Calculated properties

With PBE, we obtain for AlB2-type CaSi₂ (remark: doubtful) a Fermi-surface average of v_F of 6.756 10⁵ m/s.

Calculations on β-brass (CuZn) with WC yield a DOS within ~0.2 eV of E_F of 0.245 states/eV per atom and a Fermi-surface average of v_F of 13.50 10⁵ m/s.

With PET-MAD-S 1.6 (machine-learned potential), we obtain for Mg₂TlCd (F-43m, No. 216) (remark: without LO-TO splitting) a highest-frequency Γ mode without LO–TO splitting of 187 cm^-1.

With PBEsol, we obtain for Zr3SiO8 (Cmmm) a calculated direct band gap of 2.465 eV.

With PBE, we obtain for Pb₂TiSnO₆ (Pmm2, No. 25) a longest Pb bond length in the first coordination shell of 2.891 Å.

Calculations on Y₂Sc₅N₇ (R-3m, No. 166) (biaxial ε_∥ = -1.5%, (0001) plane) with PET-OMAD-S (machine-learned potential) yield a volume per atom of 11.7 Å^3/atom.

Calculations on ordered InTe₀.₅S₀.₅ (R-3m, No. 166) with PET-MAD-S 1.6 (machine-learned potential) yield an elastic stiffness c44 of 23.48 GPa, a polycrystalline Poisson's ratio ν (Hill average) of 0.316, a polycrystalline longitudinal elastic wave velocity v_l of 3.518 km/s, a transverse wave speed c_T in a polycrystalline solid of 1.826 km/s and a θ_D from the mean sound velocity of 204.6 K.

With PET-OMat-S (machine-learned potential), we obtain for ZnMg2N2 (P-3m1) a volume per atom of 11.6 Å^3/atom.

Calculations on Zr₈Mo₄CN₃ (P-3m1, No. 164) (external pressure of 16 GPa) with r²SCAN yield a volume per atom of 14.8 Å^3/atom.

With PBEsol+SOC, we obtain for TiGe (F-43m, No. 216) (in the SnGe lattice) a calculated direct band gap of 0.359 eV.

Calculations on Hf₃W₃C₅ (Cm, No. 8) (+1.5% biaxial (001) strain at constant perpendicular cell length) with PBEsol yield a DOS within ~0.4 eV of E_F of 0.364 states/eV per atom, an elastic strain energy of 9.627 meV per atom and a mean in-plane stress (negative in compression) of 8.357 GPa.

Calculations on SiC (P-6m2) with RPBE yield a DOS within ~0.2 eV of E_F of 0.287 states/eV per atom and a Fermi-surface average of v_F of 10.88 10⁵ m/s.